Simulation summary

Q: What does r²SCAN+rVV10 give for In₂S₂Te (I4₁md)?
A: The mean atomic volume is 31.0 Å^3/atom.

Q: What does DFT-r2SCAN give for the (121) surface of orthorhombic LaGaO3 (Pnma)?
A: The ionization energy is 6.40 eV.

Q: What does Meep, on r²SCAN give for the Ca-Gd-Bi compound Ca₄GdBi₃ (P6̄c2) (gap: HSE06, wavelength: 365, period: 100, width: 30, height: 150)?
A: The WGP ER (λ = 365 nm) is 30.2 dB and the TM transmittance of the wire-grid polarizer at 365 nm is 65 %.

Q: What does DFT-r2SCAN give for LaTiNbO₆ (lanthanum titanium niobium oxide) (P312)?
A: The E_form is -3.37 eV/atom.